{"compound": "ordered Hf₀.₅Ti₀.₅B₂", "space_group": "P6/mmm", "method": "GGA-PBEsol", "electrical resistivity at 300 K [micro-ohm cm]": 5.7}
{"compound": "RuScLa", "space_group": "P4/nmm", "method": "r²SCAN", "remark": "doubtful", "electrical resistivity at 300 K [micro-ohm cm]": 53.6}